DFT results

formula  space group  case  functional  remark  result
Ga$_4$B$_2$P$_5$Sb  P3m1, no. 156  Hg replacing Ga (site 2 of 4), 1 in 16  r²SCAN  -  electronic density of states near the Fermi level (within about 0.4 eV) 0.079 states/eV per atom
ordered PtS$_{0.5}$SeTe$_{0.5}$  P3m1, no. 156  Cl replacing Te, 25% Cl  PBE+D3(BJ)  doubtful: it relaxed to a cell whose proportions differ from the given one's by over 8%  electronic density of states near the Fermi level (within about 0.4 eV) 0.324 states/eV per atom
Zr2NbMoN4  Pmm2  neutral Zr-on-Nb antisite, 32-atom cell  r²SCAN  -  electronic density of states near the Fermi level (within about 0.4 eV) 0.370 states/eV per atom
B2 MgTl  -  Sn replacing Tl, 25% Sn  PBE+D3  -  electronic density of states near the Fermi level (within about 0.4 eV) 0.427 states/eV per atom
K$_2$Pb$_7$ intermetallic  P-3m1, no. 164  -  r²SCAN  -  electronic density of states near the Fermi level (within about 0.4 eV) 0.481 states/eV per atom
Fe$_2$MoNi$_2$ intermetallic  C2/m, no. 12  -  PBE  -  electronic density of states near the Fermi level (within about 0.4 eV) 1.036 states/eV per atom; spin polarization ratio near the Fermi energy -21.61 %; maximum spin magnetic moment on a single atom 2.315 Bohr magnetons; formation energy referenced to the C2/m phases of Fe$_3$Ni$_2$ and Mo$_3$Ni$_2$ 57.49 meV/atom
Ta$_3$Ge$_5$Si  C2, no. 5  Nb replacing Ta (next to 7 Ge and 3 Si), 1 in 9  PBEsol  -  electronic density of states near the Fermi level (within about 0.4 eV) 0.323 states/eV per atom
fcc actinium  -  -  SCAN  -  electronic density of states near the Fermi level (within about 0.4 eV) 1.586 states/eV per atom